First-principles data

Q: What does GGA-PBEsol give for AsCsGe in P3m1?
A: The ΔEf is -0.28 eV/atom.